Ga3AlN4 [P3m1, trigonal]
functional: SevenNet-0+D3(BJ) (machine-learned potential)
lowest Γ-point phonon frequency excluding acoustic modes (imaginary reported as negative): 102.6 1/cm

YInAlN3 [Amm2, orthorhombic]
functional: PET-OMat-S (machine-learned potential)
lowest Γ-point phonon frequency excluding acoustic modes (imaginary reported as negative): -310.0 1/cm

Li3Cd [Fm-3m, cubic]
functional: PBE+D3(BJ)
lowest Γ-point phonon frequency excluding acoustic modes (imaginary reported as negative): 202.1 1/cm

NiAs-type PtSb, -2% equibiaxial strain in (11-20)
functional: PBE
lowest Γ-point phonon frequency excluding acoustic modes (imaginary reported as negative): 39.00 1/cm

K2TaNbO6 [P4/mmm, tetragonal], +1% equibiaxial strain in (110)
functional: PBE
lowest Γ-point phonon frequency excluding acoustic modes (imaginary reported as negative): -221.3 1/cm

Sn2GeSi [Pmm2]
functional: LDA
lowest Γ-point phonon frequency excluding acoustic modes (imaginary reported as negative): 50.23 1/cm

tetragonal WSi2, -3.6% equibiaxial strain in (001)
functional: WC
remark: doubtful: differences from other cells or methods may come from unequal k-meshes, smearings or other settings
lowest Γ-point phonon frequency excluding acoustic modes (imaginary reported as negative): 299.3 1/cm

rutile WO2 [P4_2/mnm, tetragonal]
functional: PBEsol
lowest Γ-point phonon frequency excluding acoustic modes (imaginary reported as negative): 136.2 1/cm

AgAu2N [P4/mmm, tetragonal]
functional: PBEsol
lowest Γ-point phonon frequency excluding acoustic modes (imaginary reported as negative): -30.16 1/cm

anti-NiAs-type NbN
functional: PBEsol
lowest Γ-point phonon frequency excluding acoustic modes (imaginary reported as negative): 177.9 1/cm

h-BN [P63/mmc], -0.8% uniaxial strain along [11-20]
functional: LDA
lowest Γ-point phonon frequency excluding acoustic modes (imaginary reported as negative): 57.27 1/cm

Ge7Sn [P3m1, trigonal]
functional: PBE
lowest Γ-point phonon frequency excluding acoustic modes (imaginary reported as negative): 37.98 1/cm

LuHf2TaO8 [I-4]
functional: MACE-MPA-0 (machine-learned potential)
lowest Γ-point phonon frequency excluding acoustic modes (imaginary reported as negative): 83.63 1/cm

TaW [Cmmm, orthorhombic], -3.6% equibiaxial strain in (100)
functional: PBEsol
lowest Γ-point phonon frequency excluding acoustic modes (imaginary reported as negative): 150.6 1/cm

WC-type TaAs
functional: PBE
lowest Γ-point phonon frequency excluding acoustic modes (imaginary reported as negative): 237.5 1/cm

GeBiSbTe4, sheet
functional: SevenNet-0 (machine-learned potential)
lowest Γ-point phonon frequency excluding acoustic modes (imaginary reported as negative): 27.60 1/cm